Simulation summary

r2SCAN gives Mg substituting for Ga (next to 3 As and 1 P) in In6Ga2PAs7 (Pm) (1 in 4) a substitutional energy of 0.19 eV.